Calculated properties

| Compound | Symmetry | Case | Functional | Remark | r2SCAN E_act for NH3_ads dissociation [eV] | r2SCAN saddle-point energy for NH3 dissociation [eV] | Dissociative chemisorption energy of NH3 with fragments on neighbouring sites at the r²SCAN level [eV] |
|---|---|---|---|---|---|---|---|
| LaCoSi2 | Cmcm | (110) surface | r2SCAN meta-GGA | on (110), nearest to La and Si | 0.76 | -0.05 | -1.33 |